DFT results

With DFT-HSE06, we obtain for the (10-10) facet of Mg1 N2 V1 (R-3m) (4.2 Å thick) a computed energy gap of 0.0 eV.
Calculations on the (1 0 0) facet of As4 Ga3 In2 P1 (Imm2) (8.2 Å thick) with HSEsol yield a computed energy gap of 1.6 eV.